r²SCAN predicts that Pb on Ti's site in anatase TiO2 in I41/amd has a distance from the Pb atom to its nearest neighbour, O (charge 0) of 2.06 Å and a displacement of the Pb atom from the lattice site (charge 0) of 0.00 Å.